Crystal, Space group, observed, Theory, Result
AlAu2Pr, #62, -, DFT (r2SCAN), formation energy -0.8 eV/atom
SiSe2, #14, SiSe2 (Ibam): density = 3.65 g/cm³; SiSe2 (phase not stated): cohesive energy = 3.61 eV per atom (heats of formation), r2SCAN+rVV10, density 3.80 g/cm³; energy above competing phases -500 meV/atom; cohesive energy 3.91 eV/atom
CsKO2H2, #140, -, hybrid DFT (HSE06), theoretical band gap 5.4 eV
double perovskite NbLa2LiO6(11-3), -, -, DFT (r2SCAN), surface energy 1.0 J/m2